At the r2SCAN meta-GGA level, Pb2Pa2S7 [Imm2] shows an E_form of -1.3 eV atom⁻¹.
At the r2SCAN meta-GGA level, Ac3Pa2N5S2 [I4/mmm, tetragonal] shows an E_form of -2.0 eV atom⁻¹.
According to r2SCAN meta-GGA, Ni2Al [C2/m, monoclinic] has an E_form of -0.5 eV atom⁻¹.
According to r2SCAN meta-GGA, CaPdCu4 [F-43m, cubic] has an E_form of -0.2 eV atom⁻¹.
According to r2SCAN meta-GGA, FeNiIrGa [F-43m] has an E_form of -0.3 eV atom⁻¹.
At the r2SCAN meta-GGA level, BaTaAsO6 [P312] shows an E_form of -2.5 eV atom⁻¹.
When Gd2W2O9 (P21/c) is measured, the formation enthalpy is -3795 kJ/mol (298 K). At the r2SCAN meta-GGA level, Gd2W2O9 [P-1, triclinic] shows an E_form of -3.0 eV atom⁻¹.
At the r2SCAN meta-GGA level, Rb2TiOs3O12 [C2] shows an E_form of -1.7 eV atom⁻¹.